Simulation summary

the (112̄0) MgPbSSe surface (No. 160) (film 4.0 angstroms in thickness) was studied in PBE, where its IP equals 5.32 eV.

A 2D form of Sb₂Se₂Te (No. 166) (1-layer) was studied in r²SCAN+D3(BJ), where its IP equals 5.58 eV.

Within HSE06@PBE, the (100) ordered Sn₀.₅Si₀.₅O₂ surface (No. 113) (film 6.7 angstroms in thickness) is found to have an IP of 9.05 eV.

the (001) BC8 Si surface (10.0-Å-thick slab passivated with hydrogen) was studied in PBE+rVV10L, where its IP equals 4.32 eV.

A slab model of the (0001) surface of Al₂O₃ (thickness ≈ 9 Å, Ga substituted for the outermost Al) was studied in r²SCAN+D3(BJ), where its IP equals 6.68 eV.

Within r²SCAN, the (010) ordered Mg₀.₂₅Cd₀.₇₅O surface (No. 8) (film 5.3 angstroms in thickness) is found to have an IP of 5.88 eV.

the (0001) phenacite-type Ge₃N₄ surface (film 4.7 angstroms in thickness) was studied in PBEsol, where its IP equals 6.17 eV.

In experiments on SnO2 (P42/mnm), the ionisation energy is 7.9 eV (valence band maximum relative to vacuum). Within LDA, a 2D form of SnO₂ (No. 186) (1-layer) is found to have an IP of 8.67 eV.

the (100) ordered AlAs₀.₈Sb₀.₂ surface (No. 119) (film 8.2 angstroms in thickness) was studied in r²SCAN, where its IP equals 5.24 eV.

The (111) surface of SnF2 (Fm-3m) (6.7 Å film) was studied in HSE06@PBE, where its IP equals 6.26 eV.

the (110) RbAu surface (No. 221) (film 17.8 angstroms in thickness) was studied in HSE06@PBE, where its IP equals 3.67 eV.

The (11-20) surface of PbSnSSe (R3m) (4.2 Å film) was studied in HSE06@PBE, where its IP equals 5.08 eV.

The (010) surface of InGaPAs (Cm) (4.1 Å film) was studied in HSE06@PBE, where its IP equals 5.67 eV.

Within PBE, the (001) surface of rock-salt ScN (Fm-3m) (13.5 Å film) is found to have an IP of 3.58 eV.

Within PBE, the (110) chalcopyrite MgSiP₂ surface (No. 122) (film 4.1 angstroms in thickness) is found to have an IP of 5.65 eV.

Within RPBE, a 2D form of MoSTe (No. 160) (layer count 2) (remark: doubtful) is found to have an IP of 3.26 eV.

Within rSCAN, a 2D form of Y₂Te₂S is found to have an IP of 6.05 eV.

Within PBE, the (100) MgTaNbO₆ surface (No. 102) (film 9.5 angstroms in thickness) is found to have an IP of 7.93 eV.

A sheet of MoSSe (P3m1) (3 layers) was studied in rVV10 (remark: doubtful), where its IP equals 4.78 eV.

Within HSE06, Cd on the In site in a sheet of ordered In₀.₅Ga₀.₅Se (Cd doping level: 25%) (remark: doubtful) is found to have an IP of 6.58 eV.

Within HSE06, a 2D form of ZnPS₃ (No. 12) (layer count 2) is found to have an IP of 6.74 eV.

Within r²SCAN+rVV10, the (110) chalcopyrite MgSiAs₂ surface (film 4.2 angstroms in thickness) is found to have an IP of 5.64 eV.

A 2D form of CdCl₂ (No. 166) (1-layer) was studied in r²SCAN, where its IP equals 8.36 eV.

Within r²SCAN, a 2D form of SnBiSbTe₄ (No. 160) (1-layer) (remark: doubtful) is found to have an IP of 5.15 eV.

Within PBEsol, the (11-20) surface of Al2PAs (R3m) (9.9 Å film) is found to have an IP of 5.49 eV.

A slab model of the (110) surface of AlSb (thickness: approx. 13 Å) was studied in PBEsol, where its IP equals 4.85 eV.

A 2D form of SnGeS₂Se₂ (No. 6) (layer count 2) was studied in rev-vdW-DF2 (remark: doubtful), where its IP equals 6.33 eV.

Within PBE+D4, the (010) Na₂LiN₃O₆ surface (No. 44) (film 5.1 angstroms in thickness) is found to have an IP of 5.04 eV.

A 2D form of SnPtS₂Se₂ (No. 10) (layer count 2) was studied in r²SCAN+rVV10, where its IP equals 5.90 eV.

Within PBE+D3, a sheet of BiBr3 (P-31m) (2 layers) is found to have an IP of 7.24 eV.

the (101̄0) Cd₆Te₅Se surface (No. 157) (film 13.9 angstroms in thickness) was studied in PBE, where its IP equals 5.38 eV.

Within PBEsol+U, the (010) surface of CdZnSe2 (Pmc21) (7.2 Å film) is found to have an IP of 5.78 eV.